Calculated properties

Compound & System & Method & Remark & Result \\
\hline
the reaction C2H5* → C2H4* + H* on Co/Si-terminated CoSi(100) precovered with 15.4 Si per nm² & 1.17 nm² cell & RPBE//rev-vdW-DF2 & the surface itself rearranges; the layer rearranges into a higher form than its reference, and a lower one may exist & reaction barrier measured from the adsorbed reactant 1.74 eV; activation energy of the reverse reaction from the separately adsorbed products 1.73 eV; ΔE$_{a}$,app (covered − clean), with gas-phase reference states 0.36 eV \\
the reaction SiHF* → SiH* + F* on Mo(110) & - & r²SCAN+rVV10//rev-vdW-DF2 & the same calculation in rev-vdW-DF2 missed its lab check & reaction barrier measured from the adsorbed reactant 1.02 eV \\
the reaction CH3C* → CH2C* + H* on Rh(211) & - & optB88-vdW//rev-vdW-DF2 & the same calculation in rev-vdW-DF2 missed its lab check & reaction barrier measured from the adsorbed reactant 0.76 eV \\
the reaction Zn(C2H5)2Cl* → Zn(C2H5)2* + Cl* on Ru(0001) & - & rev-vdW-DF2 & this method missed its lab check; a reactant or product has no intact minimum; further bonds break past the saddle & reaction barrier measured from the adsorbed reactant 0.10 eV \\
elementary step CH$_{3}$C(CH$_{2}$)CH$_{3}$* + * → CH$_{3}$C(CH$_{2}$)CH$_{2}$* + H* on θ-CuAl$_{2}$(001) with Al termination & - & r²SCAN+rVV10//rev-vdW-DF2 & the same calculation in rev-vdW-DF2 missed its lab check & reaction barrier measured from the adsorbed reactant 1.31 eV; saddle-point energy with respect to the gaseous reactant 0.17 eV \\
surface reaction CHNH$_{2}$_ads → CNH$_{2}$_ads + H_ads on single-crystal Ir(111) & - & rev-vdW-DF2 & this method missed its lab check & reaction barrier measured from the adsorbed reactant 0.86 eV \\
surface reaction MoOCl(a) → MoO(a) + Cl(a) on the Si termination of hexagonal MoSi$_{2}$(10$\bar{1}$1) & - & rev-vdW-DF2 & this method missed its lab check & reaction barrier measured from the adsorbed reactant 0.93 eV \\
Si$_{3}$H$_{8}$* → SiH$_{3}$SiH$_{2}$SiH$_{2}$* + H* on Si-terminated C54-TiSi$_{2}$(111) (8.8 preadsorbed Si/nm²) & surface cell area 1.36 nm² & r²SCAN+rVV10//rev-vdW-DF2 & the same calculation in rev-vdW-DF2 missed its lab check on clean surfaces' barriers & reaction barrier measured from the adsorbed reactant 0.83 eV; activation energy of the reverse reaction from the separately adsorbed products 1.62 eV; saddle-point energy with respect to the gaseous reactant 0.35 eV \\
elementary step CH$_{3}$C* → CH$_{3}$* + C* on the Ru/Si-terminated (110) surface of RuSi in the CsCl structure & - & optB88-vdW//rev-vdW-DF2 & the same calculation in rev-vdW-DF2 missed its lab check & reaction barrier measured from the adsorbed reactant 1.76 eV \\
reaction SiOCH(CH2N(CH3)2)(CH3)* → dmap* + Si* on Ni-terminated δ-Ni2Si(100) (axes b < a < c) & dmap: 1-dimethylamino-2-propoxide & rev-vdW-DF2 & this method missed its lab check; the saddle has no imaginary mode on a rigid slab & reaction barrier measured from the adsorbed reactant 0.98 eV \\
fragmentation of surface-bound Mo(NH)(OH)Cl$_{2}$ into surface-bound Mo(OH)Cl$_{2}$ and NH on the (001) face of beta-Mo$_{2}$N terminated by molybdenum and nitrogen & - & optB88-vdW//rev-vdW-DF2 & the same calculation in rev-vdW-DF2 missed its lab check; the program warned about an electronic state & reaction barrier measured from the adsorbed reactant 1.33 eV \\
loss of one H atom from adsorbed CH$_{3}$CH$_{2}$CH$_{3}$ to the surface, forming CH$_{3}$CH$_{2}$CH$_{2}$* and H*, on Al-terminated Al$_{3}$Ti(110) & - & r²SCAN+rVV10//rev-vdW-DF2 & the same calculation in rev-vdW-DF2 missed its lab check & reaction barrier measured from the adsorbed reactant 1.68 eV; saddle-point energy with respect to the gaseous reactant 1.42 eV \\
reaction Al(C2H5)2(acac)* → Al(C2H5)(acac)* + C2H5* on Al/Sc-terminated Al3Sc(111) & acac: acetylacetonate & rev-vdW-DF2 & this method missed its lab check & reaction barrier measured from the adsorbed reactant 1.09 eV; saddle-point energy with respect to the gaseous reactant -0.39 eV \\
the reaction NiCp(NO)* → Ni(Cp)* + NO* on Ni/Si-terminated NiSi(111) & - & optB88-vdW//rev-vdW-DF2 & the same calculation in rev-vdW-DF2 missed its lab check & reaction barrier measured from the adsorbed reactant 0.28 eV; saddle-point energy with respect to the gaseous reactant -2.57 eV \\
SiCl$_{2}$CH$_{3}$(ads) → CH$_{3}$(ads) + SiCl$_{2}$(ads) on RhSi(011) with Si termination, MnP structure type, axes b < a < c & - & RPBE//rev-vdW-DF2 & - & reaction barrier measured from the adsorbed reactant 0.85 eV \\